## rhombohedral Zn₁₅Pd₂Sr₂ (space group R3̄m)
r²SCAN results
volume: 16 Å³/atom

## trigonal IrCrFeO₆ (space group P3̄1c)
r2SCAN+U results
volume: 10 Å³/atom